* VW2Ge2Si4 in Fmmm, (010) surface, 12.0 Å film: DFT-PBE surface energy 1.93 J/m²
* HfO4Zr in P2_1, (100) facet, 15.1 Å slab: DFT-PBE (remark: doubtful: it includes the strain energy of another functional's geometry) surface energy 1.79 J/m²
* B2PSb in P3m1, (11-20) facet, 5.2 Å slab: DFT-r2SCAN (remark: doubtful: it includes the strain energy of another functional's geometry) surface energy 1.05 J/m²
* HfO4Si in Cmmm, (010) facet, 6.5 Å slab: DFT-PBEsol surface energy 1.09 J/m²
* In2TeS in Pmn21, (100) surface, 4.3 Å film: DFT-PBEsol (remark: doubtful: it includes the strain energy of another functional's geometry) surface energy 0.27 J/m²
* Al2AsInSb2 in I-4m2, (100) facet, 6.4 Å slab: MACE-MPA-0 (machine-learned potential) surface energy 0.45 J/m²
* Fe3Mn in Cmmm, (010) facet, 5.9 Å slab: SevenNet-l3i5 (machine-learned potential) surface energy 2.20 J/m²
* zinc-blende OZn, (110) facet, 9.8 Å slab: DFT-PBE surface energy 0.87 J/m²
* ZrTiO4 in Pmn21, (100) surface, 3.9 Å film: rigid-ion Morse (force field) surface energy 0.83 J/m²
* Sc2O3 in C2/m, (100) surface, 22.5 Å film: rev-vdW-DF2 (remark: doubtful: it includes the strain energy of another functional's geometry) surface energy 1.18 J/m²
* CdTe2Zn in I-42d, (110) facet, 6.7 Å slab: DFT-PBEsol surface energy 0.32 J/m²
* O2Ti(B), (100) facet, 17.6 Å slab: SevenNet-0+D3(BJ) (machine-learned potential) surface energy 0.99 J/m² [lab value: TiO2 (rutile, P42/mnm): mean surface energy = 2.2 J/m² (anhydrous surface)]